According to r2SCAN+rVV10, the reaction Si-H* + Ti(NMe2)4 → Si-Ti(NMe2)3* + HNMe2 (ligand exchange on a hydrogen-ended surface) on H-terminated Si(110) (one H per surface Si atom) (1.25 nm² cell) has a post-step minus pre-step surface dipole moment per cell (outward positive, any released gas excluded) of 0.70 e Å.